Calculated properties

The reaction [C6H5S]* + Mo(CO)6 → [C6H5S]Mo(CO)5* + CO at a full inhibitor layer of benzenethiol (bound by PhSH → C6H5S* + ½ H2; 2.8 per nm²) on bare TiN(100) surface (1.78 nm² slab cell, gas phase at 10 Pa) was studied in transition-state theory on r²SCAN+rVV10 (remark: not checked against measurements; an unconfirmed saddle; its electronic state is in doubt; the separated products may be too high; with estimated vibrations), where its log10 of the net turnover frequency in s⁻¹ at 150 °C, neglecting competing reactions equals -9.8, its log10 of the net turnover frequency in s⁻¹ at 250 °C, neglecting competing reactions equals -8.3 and its log10 of the net turnover frequency in s⁻¹ at 350 °C, neglecting competing reactions equals -7.2. Within transition-state theory on optB88-vdW//r²SCAN+rVV10, the reaction Hf(NMe2)4 → Hf(NMe2)3* + NMe2* (Hf(NMe2)4 = tetrakis(dimethylamido)hafnium) at a full inhibitor layer of imidazole (bound by imidazole → C3H3N2* + ½ H2; 6.1 per nm²), less one molecule per cell, on bare W(110) (1.48 nm² cell, gas at 10 Pa) (remark: not checked against measurements; the inhibitors move aside, over an unknown barrier; the product can fall back, so it assumes a further step that takes 1 s; with estimated vibrations) is found to have a log10 of the net turnover frequency in s⁻¹ at 150 °C, neglecting competing reactions of -36.7, a log10 of the net turnover frequency in s⁻¹ at 250 °C, neglecting competing reactions of -33.5 and a log10 of the net turnover frequency in s⁻¹ at 350 °C, neglecting competing reactions of -31.2. The reaction CoCp2 → C10H9Co* + H* (by C-H scission; CoCp2 = bis(cyclopentadienyl)cobalt) at a full inhibitor layer of butanethiol (bound by BuSH → C4H9S* + ½ H2; 5.7 per nm²), less one molecule per cell, on Ru (0001), bare (1.57 nm² slab cell, gas phase at 10 Pa) was studied in transition-state theory on rev-vdW-DF2//r²SCAN+rVV10 (remark: not checked against measurements; assumes that the H is carried off; the inhibitors move aside, over an unknown barrier; with estimated vibrations), where its log10 of the net turnover frequency in s⁻¹ at 150 °C, neglecting competing reactions equals -6.4, its log10 of the net turnover frequency in s⁻¹ at 250 °C, neglecting competing reactions equals -5.3 and its log10 of the net turnover frequency in s⁻¹ at 350 °C, neglecting competing reactions equals -4.6. Within transition-state theory on r²SCAN+rVV10, the reaction [C6H6N]* + SiH3(NSi2H6) → NSi2H6* + [C6H6N]SiH3 at a full inhibitor layer of aniline (bound by aniline → C6H6N* + ½ H2; 5.4 per nm²), less one molecule per cell, on Cu (111), bare (1.48 nm² slab cell, gas phase at 10 Pa) (remark: not checked against measurements; a higher saddle may lie on the way; from a constrained structure, not a true saddle; other bonds change too; the by-product is still bonded; the top may be a constrained point on the way into the layer; with estimated vibrations) is found to have a log10 of the net turnover frequency in s⁻¹ at 150 °C, neglecting competing reactions of -16.8, a log10 of the net turnover frequency in s⁻¹ at 250 °C, neglecting competing reactions of -13.6 and a log10 of the net turnover frequency in s⁻¹ at 350 °C, neglecting competing reactions of -11.4. Within transition-state theory on HSE06-D3(BJ)//r²SCAN+rVV10, the reaction Mo(NMe2)4 → Mo(NMe2)3* + NMe2* (Mo(NMe2)4 = tetrakis(dimethylamido)molybdenum) on amorphous HfO2 with 6.7 OH per nm² (1.19 nm² cell, gas at 10 Pa) (remark: r2SCAN+rVV10 missed its lab check on sticking probabilities; a lower path may exist; a spin crossing wasn't calculated; a structure isn't fully relaxed; crowded by its periodic images; one patch of a glass that a learned potential made; other bonds change too; the path was followed in a higher electronic state; the product can fall back, so it assumes a further step that takes 1 s; with estimated vibrations) is found to have a log10 of the net turnover frequency in s⁻¹ at 150 °C, neglecting competing reactions of -17.5, a log10 of the net turnover frequency in s⁻¹ at 250 °C, neglecting competing reactions of -17.8, a log10 of the net turnover frequency in s⁻¹ at 350 °C, neglecting competing reactions of -18.1 and a log10 of the net turnover frequency in s⁻¹ at 450 °C, neglecting competing reactions of -18.2. The reaction Ru(tmm)(CO)3 → Ru(tmm)(CO)3* (between the inhibitors; Ru(tmm)(CO)3 = tricarbonyl(trimethylenemethane)ruthenium) at a full inhibitor layer of bis(dimethylamino)dimethylsilane (bound by SiMe2(NMe2)2 → SiC6H17N2* + ½ H2; 2.0 per nm²) on Mo (110), bare (1.54 nm² slab cell, gas phase at 10 Pa) was studied in transition-state theory on optB88-vdW//r²SCAN+rVV10 (remark: not checked against measurements; from a constrained structure, not a true saddle; the inhibitors move aside, over an unknown barrier; the top may be a constrained point on the way into the layer; with estimated vibrations), where its log10 of the net turnover frequency in s⁻¹ at 250 °C, neglecting competing reactions equals 2.5 and its log10 of the net turnover frequency in s⁻¹ at 350 °C, neglecting competing reactions equals 1.7. Within transition-state theory on ωB97M-V//r²SCAN+rVV10, the reaction O-H* + Ru(EtCp)2 → O-Ru(EtCp)* + EtCpH (Ru(EtCp)2 = bis(ethylcyclopentadienyl)ruthenium) at a full inhibitor layer of octylphosphonic acid (bound by OctPO3H2 + OH* → PC8H18O3* + H2O; 4.1 per nm²), less one molecule per cell, on amorphous SiO₂ with 4.1 OH per 100 Å² of surface (1.45 nm² slab cell, gas phase at 10 Pa) (remark: not checked against measurements; from a constrained structure, not a true saddle; one patch of a glass that a learned potential made; the reference layer relaxed to a lower form; the separated products may be too high; the slab has a lower form; with estimated vibrations) is found to have a log10 of the net turnover frequency in s⁻¹ at 150 °C, neglecting competing reactions of -36.1, a log10 of the net turnover frequency in s⁻¹ at 250 °C, neglecting competing reactions of -29.9 and a log10 of the net turnover frequency in s⁻¹ at 350 °C, neglecting competing reactions of -25.6. Within transition-state theory on HSE06-D3(BJ)//r²SCAN+rVV10, the reaction O-H* + Ru(PhEt)(Et-chd) → O-Ru(PhEt)(Et-chd·H)* (Ru(PhEt)(Et-chd) = (1-ethyl-1,4-cyclohexadiene)(ethylbenzene)ruthenium) on model of the native oxide film on cobalt, wurtzite CoO(0001) with bridging OH at a surface density of 5.7 nm⁻² (1.40 nm² slab cell, gas phase at 10 Pa) (remark: r2SCAN+rVV10 missed its lab check on sticking probabilities; a lower path may exist; crowded by its periodic images; the product can fall back, so it assumes a further step that takes 1 s; with estimated vibrations) is found to have a log10 of the net turnover frequency in s⁻¹ at 150 °C, neglecting competing reactions of -12.5, a log10 of the net turnover frequency in s⁻¹ at 250 °C, neglecting competing reactions of -12.7, a log10 of the net turnover frequency in s⁻¹ at 350 °C, neglecting competing reactions of -12.9 and a log10 of the net turnover frequency in s⁻¹ at 450 °C, neglecting competing reactions of -13.0. The reaction O-H* + Ru(cymene)(chd) → O-Ru(chd)(cymene·H)* (Ru(cymene)(chd) = (1,3-cyclohexadiene)(p-cymene)ruthenium) on hydroxylated monoclinic ZrO2(-111), with 4.5 bridging OH per nm² (1.33 nm² cell, gas at 10 Pa) was studied in transition-state theory on optB88-vdW//r²SCAN+rVV10 (remark: r2SCAN+rVV10 missed its lab check on sticking probabilities; a lower path may exist; the product can fall back, so it assumes a further step that takes 1 s; with estimated vibrations), where its log10 of the net turnover frequency in s⁻¹ at 150 °C, neglecting competing reactions equals -15.3, its log10 of the net turnover frequency in s⁻¹ at 250 °C, neglecting competing reactions equals -15.2, its log10 of the net turnover frequency in s⁻¹ at 350 °C, neglecting competing reactions equals -15.2 and its log10 of the net turnover frequency in s⁻¹ at 450 °C, neglecting competing reactions equals -15.2. The reaction N-H* + Hf(NEtMe)4 → N-Hf(NEtMe)3* + HNEtMe (Hf(NEtMe)4 = tetrakis(ethylmethylamido)hafnium) on amorphous Si3N4 with 4.3 F and 4.3 NH per nm² (1.16 nm² cell, gas at 10 Pa) was studied in transition-state theory on r²SCAN+rVV10 (remark: this method missed its lab check on sticking probabilities; crowded by its periodic images; its edge-sharing tetrahedra may be unusually reactive; one patch of a glass that a learned potential made; the slab has a lower form; with estimated vibrations), where its log10 of the net turnover frequency in s⁻¹ at 150 °C, neglecting competing reactions equals 3.2, its log10 of the net turnover frequency in s⁻¹ at 250 °C, neglecting competing reactions equals 1.8, its log10 of the net turnover frequency in s⁻¹ at 350 °C, neglecting competing reactions equals 0.9 and its log10 of the net turnover frequency in s⁻¹ at 450 °C, neglecting competing reactions equals 0.2.